the gas-phase ion-pair formation e⁻ + YCl2(SMe) → YCl(SMe)⁺ + Cl⁻ + e⁻ was studied in PBE0-D3(BJ)//ωB97X-D3(BJ) (remark: not checked against measurements), where its reaction threshold energy from thermochemistry at 0 K equals 7.86 eV.
Within r2SCAN-D4//ωB97X-D3(BJ), the WCl4⁺ + OH⁻ channel in the electron-impact ion-pair dissociation of gas-phase WCl4(OH) (remark: not checked against measurements) is found to have a reaction threshold energy from thermochemistry at 0 K of 9.95 eV.
Within PBE0-D3(BJ)//ωB97X-D3(BJ), the gas-phase dissociative electron attachment e⁻ + ZrCl3(NEtMe) → ZrCl2(NEtMe)⁻ + Cl (remark: not checked against measurements) is found to have a reaction threshold energy from thermochemistry at 0 K of 4.32 eV.
Within CCSD(T)//ωB97X-D3(BJ), the gas-phase DEA reaction BFCl2 + e⁻ → BFCl + Cl⁻ (remark: not checked against measurements) is found to have a reaction threshold energy from thermochemistry at 0 K of 1.61 eV.
the gas-phase dissociative electron attachment e⁻ + ScCl2(NHMe) → ScCl2 + NHMe⁻ was studied in r2SCAN-D4//ωB97X-D3(BJ) (remark: not checked against measurements), where its reaction threshold energy from thermochemistry at 0 K equals 3.78 eV.
Within B2GP-PLYP-D3(BJ)//ωB97X-D3(BJ), the gas-phase dissociative ionization e⁻ + AlCl(OEt) → Al(OEt) + Cl⁺ + 2 e⁻ (remark: not checked against measurements) is found to have a reaction threshold energy from thermochemistry at 0 K of 15.87 eV.
Within r2SCAN-D4//ωB97X-D3(BJ), the gas-phase dissociative ionization e⁻ + SnMe3(vinyl) → SnMe3⁺ + C2H3 + 2 e⁻ (remark: not checked against measurements) is found to have a reaction threshold energy from thermochemistry at 0 K of 9.41 eV.
CoCl⁻ formation through loss of neutral NH2 in DEA to gaseous CoCl(NH2) was studied in PBE0-D3(BJ)//ωB97X-D3(BJ) (remark: not checked against measurements), where its reaction threshold energy from thermochemistry at 0 K equals 1.92 eV.
the gas-phase dissociative electron attachment e⁻ + GeHMe2Cl → GeHMeCl⁻ + CH3 was studied in CCSD(T)//ωB97X-D3(BJ) (remark: not checked against measurements), where its reaction threshold energy from thermochemistry at 0 K equals 1.30 eV.
the gas-phase dissociative ionization e⁻ + tBuBr → CH3CBr(CH2)CH3 + H⁺ + 2 e⁻ (parent molecule: tert-butyl bromide) was studied in ωB97M-V//ωB97X-D3(BJ), where its reaction threshold energy from thermochemistry at 0 K equals 17.68 eV.
Within r2SCAN-D4//ωB97X-D3(BJ), the gas-phase dissociative ionization e⁻ + IrH(CO) → Ir(CO) + H⁺ + 2 e⁻ (remark: not checked against measurements; includes a large, rough spin-orbit shift) is found to have a reaction threshold energy from thermochemistry at 0 K of 16.41 eV.
Within PBE0-D3(BJ)//ωB97X-D3(BJ), the dipolar dissociation (DD) channel e⁻ + SiClBr2I → Br⁻ + [SiClBrI]⁺ + e⁻ (gas phase) (remark: not checked against measurements) is found to have a reaction threshold energy from thermochemistry at 0 K of 8.01 eV.